First-principles data

gas-phase reaction TiF2Cl2 → TiF2Cl + Cl
functional: a collision-limit estimate on ωB97M-V//PBE0-D3(BJ)
remark: not checked against measurements
upper-bound log10 k(p→∞) at 200 °C, with k in s⁻¹: -23.3
upper-bound log10 k(p→∞) at 300 °C, with k in s⁻¹: -16.2
upper-bound log10 k(p→∞) at 400 °C, with k in s⁻¹: -11.3

a-GaZnO (Ga:Zn = 5:1), Zn atom (bonded to 4 O at 1.94 to 2.04 Å), quenched structure 2, no defects
functional: LAK on r2SCAN geometries
remark: such values missed their lab check; a learned potential made the glass
nuclear quadrupole coupling constant C_Q of ⁶⁷Zn: -16.5 MHz

Ag-doped Σ5 (001) twist grain boundary in fcc Cu, Γ = 1/0.64 atoms/nm²
functional: r2SCAN
remark: this method missed its lab check
segregation energy at the preferred site with respect to the substitutional position in bulk Cu (negative = exothermic): -0.52 eV

a-InGaZnO4 with OH coverage of 6.9 nm⁻², N atom (bonded to 2 C and Ta; one of 2 alike) of intact adsorbed Ta(NMe2)5, coverage 0.86 × 10¹⁴ cm⁻²
functional: PBEsol ΔSCF on r2SCAN+rVV10 geometries
remark: not checked against measurements; one small patch, and a learned potential made the glass; the surface is metastable, as it has a lower form; at best metastable, as a reacted form is lower
core-level N 1s binding-energy shift (relative to N bonded to 2 C and Ta in gaseous Ta(NMe2)5, 1.44, 1.45 and 2.03 Å from its heavy neighbours): -0.72 eV

F adsorbed on clean Ir(111), coverage 7.9 nm⁻², surface unit cell of 0.76 nm²
functional: rev-vdW-DF2//r2SCAN+rVV10
remark: r2SCAN+rVV10 missed its lab check on level shifts
work function Φ: 7.65 eV
work function shift with respect to the unmodified surface: 1.88 eV

Pt-doped Rh(111) (one substitutional dopant, site 4.3 Å below the surface)
functional: RPBE on rescaled rev-vdW-DF2 geometries
remark: the same calculation in rev-vdW-DF2 missed its lab check on pure metals
substitution energy of Pt for Rh relative to bulk Pt and bulk Rh: -0.07 eV

gas-phase reaction Si(CH3)3(NHSi(CH3)3) + Si(CH3)(OSiH3)3 → Si(CH3)4 + Si(CH3)3(NHSi(OSiH3)3), second reactant: a molecular model of a methyl; surface modeled: a low-k organosilicate
functional: ωB97M-V//ωB97X-D3(BJ)
remark: not checked against measurements
298 K activation enthalpy for the singlet channel measured from the separated-reactant asymptote: 225.8 kJ mol⁻¹

the gas-phase ligand exchange MoO2I2 + Al(CH3)2Cl → MoO2ClI + Al(CH3)2I
functional: collision-limit rate theory on PW6B95-D3(BJ)//ωB97X-D3(BJ)
remark: not checked against measurements; no saddle was found, and the real rate may be far lower
common logarithm of an upper bound on the second-order rate coefficient in cm³ molecule⁻¹ s⁻¹ at 100 °C in the infinite-pressure limit: -11.6
common logarithm of an upper bound on the second-order rate coefficient in cm³ molecule⁻¹ s⁻¹ at 200 °C in the infinite-pressure limit: -11.1
common logarithm of an upper bound on the second-order rate coefficient in cm³ molecule⁻¹ s⁻¹ at 300 °C in the infinite-pressure limit: -10.7
common logarithm of an upper bound on the second-order rate coefficient in cm³ molecule⁻¹ s⁻¹ at 400 °C in the infinite-pressure limit: -10.5

amorphous multicomponent oxide with In, Ga and Zn cations in a mole ratio of 1:4:1, O atom (neighbours Ga at 1.87 Å (which has 4 O), Ga at 1.87 Å (3 O), Ga at 2.13 Å (5 O), In at 2.56 Å (6 O); 2.9 Å from the defect) at an O vacancy (charge +1; the missing O was bonded to 3 Ga and 1 Zn; nearest metals Ga at 1.7 Å, Ga at 2.0 Å, Ga at 2.4 Å, Zn at 2.6 Å and Ga at 3.6 Å)
functional: r2SCAN
remark: not checked against measurements; a learned potential made the glass; this form is never the stable one in HSE06
¹⁷O isotropic hyperfine coupling constant: -29.6 MHz
¹⁷O hyperfine tensor eigenvalue closest to zero: -18.6 MHz
intermediate-magnitude principal value of the ¹⁷O hyperfine tensor: -18.8 MHz
¹⁷O hyperfine coupling Azz (largest-magnitude principal value): -51.4 MHz

atomic N adsorbed on GaN(0001) where three quarters of the top Ga atoms bear NH2 and one quarter bear NH3, coverage of 0.95 × 10¹⁴ cm⁻²
functional: r2SCAN+rVV10
remark: the slab has an unscreened polarization field; at best metastable, as a reacted form is lower in r2SCAN+rVV10
net charge of the adsorbed species by Bader partitioning: -0.02 e
vacuum level shift ΔE_vac due to adsorption: 0.03 eV
absolute value of the Hirshfeld magnetic moment on the adsorbate: 2.90 μB

(0001) face of ruthenium with 25% of its hcp hollows filled by oxygen in a 2×2 superstructure, C atom (bonded to 2 H and 2 C) of intact adsorbed EtCOOH, coverage 0.99 × 10¹⁴ cm⁻²
functional: RPBE ΔSCF on r2SCAN+rVV10 geometries
remark: its lab check passed, but had no case like this; the hole is probably overscreened in this small cell
binding energy Eb of the carbon 1s level with respect to the Fermi energy after calibration to one experimental line: 285.68 eV

monoclinic HfO2 [P21/c], vacancy of O next to a vacancy of O, in its lowest form at each charge
functional: HSE06
remark: the supercell may bias an open shell's anisotropy; not checked against measurements
ΔE^f (q = +1, EF = Ev, hydrostatic, ΔV/V0 = -1.5%): -64 meV
ΔE^f (q = +1, EF = Ev, hydrostatic, ΔV/V0 = +1.5%): 38 meV
E_form(ε_biax = -2%) − E_form(ε_biax = 0), (001) plane, q = +1, EF = EV: -174 meV
E_form(ε_biax = +2%) − E_form(ε_biax = 0), (001) plane, q = +1, EF = EV: 8 meV
ΔEf (q = +1, EF = E_VBM) at -1% strain under uniaxial stress along [100]: -35 meV
ΔEf (q = +1, EF = E_VBM) at +1% strain under uniaxial stress along [100]: 25 meV

Sc–Pd pair (neutral atoms, isolated), lowest-energy state found, classical scattering from the repulsive branch, as a function of c.m. collision energy
functional: scalar-relativistic PBE0
remark: not checked against measurements
σm at 100 eV: 3.80 Å²
σm at 300 eV: 2.41 Å²
σm at 1000 eV: 1.35 Å²
σm at 3000 eV: 0.688 Å²

Ti at the Σ19 (116)[1-10] symmetric tilt grain boundary in bcc Mo, substituting for Mo, 1.63 solute atoms per nm²
functional: PBEsol + Landauer transport
remark: the same calculation in r2SCAN missed its lab check on pure metals' clean boundaries; may not be converged
segregation-induced change in GB specific resistance: -0.013 fΩ m²
RA product: 0.807 fΩ m²
mean probability of electron backscattering at the interface: 50.6 %
G/A (Landauer): 0.6277 ×10¹⁵ S/m²

(10-10)-oriented β-Si3N4 with surface concentrations of 4.5 × 10¹⁴ NH2/cm² and 4.5 × 10¹⁴ NH/cm², surface N atom (bonded to 3 Si; 2.4 Å below the surface's top heavy atom; one of 12 alike)
functional: PBEsol ΔSCF on r2SCAN+rVV10 geometries
remark: its lab check passed, but had no case like this
vacuum-referenced N 1s core-level binding energy calibrated against one experimental peak: 401.64 eV
N 1s binding energy shift relative to the substrate peak: 0.17 eV

α-aluminum oxide [R-3c, #167], O self-interstitial, charge +2, spin 1, about C1 symmetry, nucleus: O with 4 Al at 1.88 to 2.02 Å, 3.48 Å from the atom with the most spin
functional: PBEsol on HSE06 geometries
remark: a lower, rearranged state exists; the ground state is unsure
isotropic part of the ¹⁷O hyperfine tensor: -2.64 MHz
b(¹⁷O) in A∥ = a + 2b: -2.71 MHz
¹⁷O nuclear quadrupole coupling e²Qq/h: 2.25 MHz
site spin magnetisation (Voronoi-cell integration): 0.033 electrons